{"formula": "PtMnO2", "sg": "R-3m, rhombohedral", "xc": "DFT (r2SCAN)", "cell volume per atom [Å^3/atom]": 11.6}